Simulation summary

## 6R-TaSe2 in R3m
optB86b-vdW results
near-Fermi-level density of states (DOS, window half-width ≈ 0.2 eV): 0.636 states/eV per atom

## Co2Pt2Ni in Imm2
TM results
magnetic moment per atom: 1.0 μB/atom

## Mg₂Zn₂SSe₃ in R3m, same cell size and shape as Cd₂Zn₂SSe₃
MS2 results
calculated smallest direct gap: 1.891 eV

## Mg₂Fe₃Al in R3̄m
HSE06 hybrid DFT results
near-Fermi-level density of states (DOS, window half-width ≈ 0.2 eV): 0.561 states/eV per atom
spin polarization near the Fermi level: -43.29 %
maximum site-projected spin moment: 2.819 Bohr magnetons

## WSn₂S₂Se₄ in P3m1, under 3 GPa
r2SCAN+rVV10 results
volume per atom: 22 Å^3/atom

## ZnRhTe in F4̄3m
SevenNet-l3i5 (machine-learned potential) results
G_VRH: 23.41 GPa
Young's modulus E in the Hill approximation: 65.62 GPa
second-order elastic constant C11: 135.8 GPa
second-order elastic constant C12: 98.45 GPa
second-order elastic constant C44: 27.23 GPa
ν (Hill average): 0.401

## Eu2Rh2Al8SiGe3 in I4mm
r2SCAN meta-GGA results
magnetic moment per atom: 0.9 μB/atom

## GaNi2Al in Fm-3m
HSE12s results
near-Fermi-level density of states (DOS, window half-width ≈ 0.2 eV): 0.284 states/eV per atom
mean Fermi speed: 10.74 10⁵ m/s

## PbFBr in Cmcm, started as Cmcm
HSE06+BSE results
lowest direct exciton binding energy: 0.652 eV
first bright exciton energy EX: 3.128 eV
refractive index at λ = 589 nm from the Bethe–Salpeter equation: 2.570

## NbPt in P4/nmm
HSE06 hybrid DFT results
calculated bandgap: 0.0 eV
measured: NbPt (phase not stated): band gap 0 eV (a metal, no gap)

## SrFe₂O₆ in P3̄1m
DFT-LDA results
remark: not the ground state; doubtful: it includes the strain energy of another functional's geometry
formation energy: -2.0 eV atom⁻¹

## W₃Co₂Al₃ in P6̄2m
HISS results
near-Fermi-level density of states (DOS, window half-width ≈ 0.2 eV): 0.327 states/eV per atom